Computed values

RhCoPt2 in R-3m, (11-20) surface, 9.4 Å film; DFT (PBEsol); work function Φ: 5.0 eV
LaCr2P2 in I4/mmm, No. 139, (101) facet, 7.1 Å film; DFT (r2SCAN) (remark: doubtful); work function Φ: 4.1 eV
NiGaSn2O6 in R3, No. 146; DFT (r2SCAN); volume per atom: 11 Å³ per atom
LaPtAlSi2 in I4mm, No. 107, (100) facet, 10.9 Å film; hybrid DFT (HSE06); calculated band gap: 0.0 eV
D019 Fe3Ga in P63/mmc, Mn substituting for Fe, 1 in 18; optPBE-vdW (remark: doubtful: the cells may differ in a second way, such as a distortion that only some of them made, so their differences needn't come from the stated change); near-Fermi-level density of states (DOS, window half-width ≈ 0.4 eV): 0.853 states/eV per atom; spin polarization near the Fermi level: -23.77 %; net spin magnetic moment per cell: 40.42 μ_B
Co4Pt3Ni in Immm, No. 71, (010) facet, 3.7 Å film; DFT (r2SCAN); work function Φ: 5.0 eV
Sn2MnTe4 in C2/m, No. 12, (100) facet, 13.5 Å film; DFT-LDA; near-Fermi-level density of states (DOS, window half-width ≈ 0.2 eV): 0.424 states/eV per atom; spin polarization near the Fermi level: 30.10 %; largest atomic spin magnetic moment: 3.499 μ_B
LiAlSi2O6 in C222, No. 21, germanium-on-aluminum substitution, 1 in 4; WC; net spin magnetic moment per cell: 1 μ_B; largest atomic spin magnetic moment: 0.221 μ_B
Ag3ZnIn3 in P63/mmc; PET-OMAD-S (machine-learned potential); heat of formation: 0.0 eV/atom
Sr2PdNi3As4 in P-4m2, No. 115, antimony-on-arsenic substitution (site 3 of 3), 12.5% Sb; hybrid DFT (HSE06); near-Fermi-level density of states (DOS, window half-width ≈ 0.4 eV): 0.412 states/eV per atom
Rh7Co2 in P-31m; HSEsol (remark: not the ground state); near-Fermi-level density of states (DOS, window half-width ≈ 0.4 eV): 0.717 states/eV per atom; spin polarization near the Fermi level: -18.18 %; largest atomic spin magnetic moment: 2.427 μ_B
Pd6CuIn in P4/mmm, Pt substituting for Pd (next to 2 Cu, 2 In and 8 Pd), 1 in 24; HISS; near-Fermi-level density of states (DOS, window half-width ≈ 0.4 eV): 0.529 states/eV per atom